Computed values

[GGA-PBE] GeSSe, freestanding sheet, uniaxial strain of +1.2% in the sheet plane, transverse to the shortest primitive vector: strain energy = 1.081 meV atom⁻¹, uniaxial stress (tension positive) = 0.825 N/m